crystal	space group	method	theoretical excess of the least direct gap over the band gap in LAK [eV]
hexagonal trisodium bismuthide	P6₃/mmc, hexagonal	LAK	0.00